{"compound": "the aqueous cleavage of the B-O bond of B(OH)2-OPO(OH)2 (a cluster model of borophosphosilicate glass) by F⁻", "system": "3 further explicit waters, etchant at 1 mol/L, associative path", "method": "ωB97M-V/C-PCM//B3LYP-D4", "remark": "this method missed its lab check", "Gibbs free energy of the reactant complex relative to the separated reactants at 25 °C [kJ/mol]": -36.3, "relative Gibbs energy of TS1 (B-F bond forming and H transfer, 25 °C, separated reactants taken as zero) [kJ/mol]": -8.5, "ΔG(separated reactants → intermediate adduct) at 25 °C [kJ/mol]": -47.7, "G(TS2) − G(separated reactants) for the B–O bond-breaking step at 25 °C [kJ/mol]": -11.8, "free energy of the product complex with respect to the isolated reactants at 25 °C [kJ/mol]": -48.3}
{"compound": "amorphous multicomponent oxide with In, Ga and Zn cations in a mole ratio of 2:1:1", "system": "O atom (bonded to 1 In and 3 Zn at 1.99 to 2.22 Å), quenched sample no. 6, free of defects", "method": "DFT-r2SCAN", "remark": "such values missed their lab check; a learned potential made the glass", "C_Q (e²qQ/h) of ¹⁷O [MHz]": -1.78, "electric field gradient asymmetry parameter": 0.47}
{"compound": "amorphous Si3N4 with 4.3 NH2 and 4.3 NH per 100 Å² of surface", "system": "reaction [C2H2N3]* + MoCl5 → Cl* + [C2H2N3]MoCl4 at a full inhibitor layer of 1,2,4-triazole (bound by triazole + NH2* → C2H2N3* + NH3; 3.4 per nm²), less one molecule per cell,, surface cell area 1.16 nm², p = 10 Pa", "method": "transition-state theory on optB88-vdW//r2SCAN+rVV10", "remark": "not checked against measurements; its edge-sharing tetrahedra may be unusually reactive; one patch of a glass that a learned potential made; the slab has a lower form; with estimated vibrations", "log10 of the rate constant from the adsorbed state in s⁻¹ at 400 °C": -1.4}
{"compound": "gas-phase dissociative ionization e⁻ + InMe2(OiPr) → InMe2⁺ + OiPr + 2 e⁻", "method": "r2SCAN-D4//ωB97X-D3(BJ)", "remark": "not checked against measurements", "thermochemical threshold at 0 K [eV]": 9.14}
{"compound": "amorphous multicomponent oxide with In, Ga and Zn cations in a mole ratio of 5:1:6", "system": "Zn atom (bonded to 4 O; 3.17 Å from the defect) at an O vacancy (charge +2; the missing O was bonded to 2 In and 1 Ga; nearest metals In at 2.2 Å, Ga at 2.5 Å, Zn at 3.2 Å, Zn at 3.3 Å and In at 3.3 Å)", "method": "DFT-r2SCAN", "remark": "such values missed their lab check; a learned potential made the glass; includes a lasting rearrangement of the glass", "⁶⁷Zn C_Q [MHz]": 26.4, "electric field gradient asymmetry parameter": 0.61}
{"compound": "monoclinic (P21/c) ZrO2 with In on 12.5% of the cation sites and Ta on 12.5% of the cation sites", "system": "stress-free, one quasi-random Zr24In4Ta4O64 cell", "method": "r2SCAN+rVV10", "remark": "not checked against measurements", "energy difference from the polar Pca2_1 phase, E − E(Pca2_1) [meV per formula unit]": -23.6}
{"compound": "diffusion of the pair of substitutional S and a vacancy on Si sites along the (211) twin boundary in C11b WSi2", "method": "DFT-PBEsol", "remark": "not checked against measurements", "segregation energy referenced to the identical defect in bulk WSi2 (negative values favor segregation) [eV]": -1.34}
{"compound": "the reaction Al(CH3)F* → AlF* + CH3* on Al-terminated RuAl(100)", "method": "harmonic transition-state theory on RPBE//rev-vdW-DF2", "log10 of the rate constant of the forward reaction in s⁻¹ at 200 °C": 4.9, "log10 of the rate constant of the forward reaction in s⁻¹ at 300 °C": 6.2, "log10 of the rate constant of the forward reaction in s⁻¹ at 400 °C": 7.1, "lg(k_rev/s⁻¹) at 300 °C, site-normalised, unit coverages": 9.0}
{"compound": "amorphous WO3 with 4.1 × 10¹⁴ OH/cm² (model of W native oxide)", "system": "reaction [C4H9S]* + MoO2Cl2 → Cl* + [C4H9S]MoO2Cl at a full inhibitor layer of butanethiol (bound by BuSH + OH* → C4H9S* + H2O; 4.1 per nm²), less one molecule per cell,, surface cell area 1.46 nm², p = 10 Pa", "method": "transition-state theory on HSE06-D3(BJ)//r2SCAN+rVV10", "remark": "not checked against measurements; from a constrained structure, not a true saddle; one patch of a glass that a learned potential made; with estimated vibrations", "Arrhenius activation energy Ea with the adsorbed state as initial state, T = 400 °C [eV]": 0.89, "log10 of the rate constant from the adsorbed state in s⁻¹ at 400 °C": 6.6, "log10 of the reactive sticking probability at 400 °C": -4.0}
{"compound": "N_O defect in amorphous InGaZnO4 with a low mass density of 5.24 g cm⁻³", "system": "charge +1, as N bonded to an O, with O bonded to Ga at 1.86 Å, In at 2.31 Å, and N bonded to Ga at 1.88 Å, Ga at 1.89 Å", "method": "DFT-r2SCAN", "remark": "a learned potential made the glass; the holes would rather be in the valence band", "d(O–N) [Å]": 1.496, "highest harmonic vibrational frequency of the defect atoms (host fixed) [cm-1]": 862, "Bader effective charge of that O [e]": -0.91, "Bader effective charge of that N [e]": -0.88}
{"compound": "α-cristobalite SiO2 (101) with a trimethylsiloxy grafting density of 2.4 nm⁻² and a surface OH density of 2.4 nm⁻²", "system": "C atom (in C5H2F6O2; bonded to 3 F and C; one of 2 alike) of reacted hexafluoroacetylacetone (enol) (turned into C6H5F6O2 (with CH3 from the slab, on Si)), 0.61 nm⁻² coverage", "method": "r2SCAN+rVV10", "remark": "one of several forms of this termination; other products may be lower", "interatomic distance between bonded C and F atoms [Å]": 1.34, "d(C–C) [Å]": 1.51, "perpendicular height above the outermost heavy atom of the adsorbate-free substrate [Å]": 3.3}
{"compound": "W", "space_group": "Im-3m", "system": "substitutional Si on the W site at the 1/2⟨111⟩ edge dislocation, Burgers vector b = 1/2⟨111⟩, ξ = ⟨112⟩, glide on (110), linear defect density of 1 per 7.7 Å", "method": "DFT-PBEsol", "nearest-neighbor distance of Si at the dislocation core [Å]": 2.45, "Löwdin Q(Si), core site [e]": -0.26, "distance of the lowest-energy site from the dislocation core centre [Å]": 1.0, "percentage excess in Voronoi volume at its preferred site in the pristine core [%]": -2.8}
{"compound": "an isolated pair of neutral Sc and W atoms", "system": "lowest electronic state found, spin-unrestricted", "method": "scalar-relativistic r2SCAN", "number of excess majority-spin electrons at a distance of 1.3 Å": 1, "number of excess majority-spin electrons at a distance of 1.4 Å": 1, "number of excess majority-spin electrons at a distance of 1.5 Å": 1, "number of excess majority-spin electrons at a distance of 1.8 Å": 3}
{"compound": "tetragonal (P42/nmc) phase of ZrO2 doped with Ga on 6.25% of cation sites, with 1.56% of the O sites vacant for charge compensation", "system": "no applied stress, one SQS realization with cell contents Zr30Ga2O63", "method": "r2SCAN+rVV10", "remark": "not checked against measurements", "tr(ε∞)/3": 5.03}
{"compound": "diamond cubic Si", "space_group": "Fd-3m", "system": "As on Si's site next to interstitial C, charge -1, Cs symmetry, local vibrational mode: the 2nd highest of 2, mainly a stretch of As-C", "method": "DFT-r2SCAN", "harmonic vibrational frequency shift on substituting ¹³C for the defect's ¹²C [cm-1]": -25.1}
{"compound": "the gas-phase dissociation ZrF4(NMe3) → ZrF3(NMe3) + F", "method": "ωB97M-V//ωB97X-D3(BJ)", "remark": "not checked against measurements", "bond cleavage energy at 0 K [eV]": 6.80}
{"compound": "elementary step Si2Cl6_ad → 2 SiCl3_ad on Si-terminated Mo3Si(110)", "method": "harmonic transition-state theory on RPBE//rev-vdW-DF2", "remark": "only an estimate, as no saddle converged; the reactant is unbound in this method, so this means little", "log10 of the rate constant of the forward reaction in s⁻¹ at 200 °C": 6.2, "log10 of the rate constant of the forward reaction in s⁻¹ at 300 °C": 7.4, "log10 of the rate constant of the forward reaction in s⁻¹ at 400 °C": 8.3}
{"compound": "the gas-phase dissociative ionization e⁻ + GaH3(NHMe2) → GaH2(NHMe2)⁺ + H + 2 e⁻", "method": "PBE0-D3(BJ)//ωB97X-D3(BJ)", "remark": "not checked against measurements", "thermochemical threshold at 0 K [eV]": 8.81}
{"compound": "NbSi2 (niobium silicide)", "space_group": "P6_422", "system": "(10-11)-oriented surface, outer planes as cut: Si/Si/Si/NbSi at depths of 0.0/0.1/0.7/1.2 Å", "method": "rev-vdW-DF2", "remark": "not checked against measurements", "work function Φ [eV]": 5.09, "experiment": "NbSi2 (P6222): work function = 4.34 eV"}
{"compound": "a free-standing (201) film of 12 cation layers cut from antipolar orthorhombic (Pbca) HfO2", "system": "indexed on a 10.0 × 5.2 × 5.0 Å cell, bare", "method": "r2SCAN+rVV10", "remark": "not checked against measurements", "layer-averaged bond length for cation layer 1 (layer 1 outermost, both faces averaged) [Å]": 2.050, "layer-averaged bond length for cation layer 2 (layer 1 outermost, both faces averaged) [Å]": 2.134, "layer-averaged bond length for cation layer 3 (layer 1 outermost, both faces averaged) [Å]": 2.148, "layer-averaged bond length for cation layer 4 (layer 1 outermost, both faces averaged) [Å]": 2.133, "layer-averaged bond length for cation layer 5 (layer 1 outermost, both faces averaged) [Å]": 2.132, "layer-averaged bond length for cation layer 6 (layer 1 outermost, both faces averaged) [Å]": 2.133}
{"compound": "wurtzite GaN", "space_group": "P6_3mc", "system": "H_{i}–N_{i} complex, charge +1, spin 1/2, about C1 symmetry, nucleus: Ga with 4 N at 1.95 to 1.97 Å, 2.91 Å from the atom with the most spin", "method": "DFT-HSE06", "CQ(⁶⁹Ga) [MHz]": -4.03, "asymmetry parameter η": 0.44, "spin density integrated over the atom's Voronoi cell [electrons]": 0.002, "PAW-sphere s spin population of the atom [electrons]": -0.001, "p-projected spin magnetization within the atom's PAW sphere [electrons]": -0.001, "d-projected spin magnetization within the atom's PAW sphere [electrons]": 0.001}
{"compound": "AlN(10-10) with one NH2 on each surface Al atom and one H on each surface N atom", "system": "N atom (in CH5AlN; bonded to 2 H and Al; accepting 2 H bonds from N, donating an H bond to N) of the adsorbed product of the step N-AlMe2* + NH3 → N-AlMe(NH2)* + CH4 (earlier: AlMe3 monomer binds at N-H and loses Me as CH4), 1.08 nm⁻² coverage", "method": "PBEsol ΔSCF on r2SCAN+rVV10 geometries", "remark": "its lab check passed, but had no case like this; the product may have lower forms", "BE(N 1s) relative to E_vac of the surface prior to adsorption (single-line experimental calibration) [eV]": 401.74, "ΔBE(N 1s) vs. the substrate peak [eV]": 0.80}
{"compound": "pair of neutral Sr and Tl atoms in vacuum", "system": "lowest state identified, atoms colliding head-on, vs. initial relative kinetic energy", "method": "scalar-relativistic MP2", "remark": "not checked against measurements", "distance of closest approach at 300 eV [Å]": 0.981, "distance of closest approach at 1000 eV [Å]": 0.729, "distance of closest approach at 3000 eV [Å]": 0.529}
{"compound": "Ti-doped Pbcn HfO2 (6.25 cat.% Ti)", "system": "film constrained in plane to the (001) net of the polar phase, biaxially strained by -3%, own lowest-energy orientation, alloy modeled by one Hf30Ti2O64 SQS", "method": "DFT-PBEsol", "remark": "not checked against measurements", "energy relative to the polar o-phase (Pca2_1) film [meV per formula unit]": -25.5}
{"compound": "Au", "space_group": "Fm-3m", "system": "jump of one solute V atom into a neighboring Au vacancy, 2.92 Å jump with fractional vector 0, 0.5, 0.5", "method": "RPBE + a wind-force scattering model", "remark": "the same calculation in r2SCAN missed its lab check; the functionals differ widely; not relaxed in its magnetic state", "electron-wind coefficient K = Z*_wind ρ for current along the jump (negative for a push along the electron flow) [μΩ·cm]": -421}
{"compound": "amorphous multicomponent oxide with In, Ga and Zn cations in a mole ratio of 10:1:1", "system": "Ga atom (neighbours O at 1.79, 1.85, 1.85 and 1.87 Å; nearest metal In at 3.07 Å), quenched sample no. 2, free of defects", "method": "HSE06 ΔSCF on r2SCAN geometries", "remark": "not checked against measurements; a learned potential made the glass", "Ga 2p core-level shift (CLS) from the mean Ga binding energy in the pristine film [eV]": -0.08}
{"compound": "aqueous cleavage of the Sb-O bond of Sb(OH)2-OSb(OH)2 (a cluster model of the native oxide of a III-V compound of Sb) by acid hydrolysis with H3O⁺", "system": "3 additional explicit water molecules, 1 M etchant, associative mechanism", "method": "LC-ωPBE-D3(BJ)/SMD//B3LYP-D4", "remark": "this method missed its lab check; probably too high, as the hydronium must stay beside the bond", "Gibbs free energy of the reactant complex relative to the separated reactants at 25 °C [kJ/mol]": 18.4, "relative Gibbs energy of intermediate 1 (adduct, 25 °C, separated reactants = 0) [kJ/mol]": 13.9, "Gibbs energy ΔG of transition state 2 (transfer of hydrogen) relative to the infinitely separated reactants at 25 °C [kJ/mol]": 24.3, "ΔG(separated reactants → adduct Int2) at 25 °C [kJ/mol]": 24.4, "ΔG‡ for H transfer via TS3 measured from the separated reactants at 25 °C [kJ/mol]": 20.2, "ΔG(INT3, adduct) vs. separated reactants at 25 °C [kJ/mol]": 16.8}
{"compound": "electron-impact dissociative attachment of BCl2I gas forming BClI and Cl⁻", "method": "CCSD(T)//ωB97X-D3(BJ)", "remark": "not checked against measurements", "thermochemical threshold at 0 K [eV]": 1.43}
{"compound": "the L12 Al3Sc(111) / about 10 Å of melt-quenched TiN / L12 Al3Sc(111) junction", "system": "the lowest in energy of 3 small samples, listed from the bottom up, close-packed rows parallel, the two leads twinned", "method": "DFT-r2SCAN", "remark": "a learned potential made the glass; the film has reacted with the leads", "mean net Bader charge on interlayer N [e]": -1.91, "mean net Bader charge on interlayer Ti [e]": 1.48}
{"compound": "Y2Ir3Si5 (yttrium iridium silicide)", "space_group": "Ibam", "system": "DFT-r2SCAN optimised structure, c0 < a0 < b0", "method": "r2SCAN with spin–orbit coupling", "ρλ along the a axis at constant λ [×10⁻¹⁶ Ω m²]": 37.2, "b-axis ρ₀λ figure of merit in the constant-mean-free-path approximation [×10⁻¹⁶ Ω m²]": 38.4, "ρ₀λ product along c (constant mean free path approximation) [×10⁻¹⁶ Ω m²]": 34.0, "resistivity scaling figure of merit ρλ (constant-λ approximation, from orientation-averaged σ) [×10⁻¹⁶ Ω m²]": 36.5}
{"compound": "the gas-phase dissociative electron attachment e⁻ + ZrHF2 → ZrF2 + H⁻", "method": "r2SCAN-D4//ωB97X-D3(BJ)", "remark": "not checked against measurements; a ground state's spin is unsure", "thermochemical threshold at 0 K [eV]": 2.44}
{"compound": "pristine Ge(100) in the p(2×2) asymmetric-dimer structure", "system": "recoil ejection of Ge from the surface, kick 25° from the outward normal at a random open azimuth to the Ge atom, which has 3 Ge-Ge bonds to the surface and is outermost, 1.28 nm² cell at 0 K", "method": "r2SCAN molecular dynamics", "remark": "this method missed its lab check on differences between elements' cohesive energies", "Eth for recoil ejection [eV]": 5.99, "ratio of threshold recoil energy to frozen-atom removal energy": 1.16}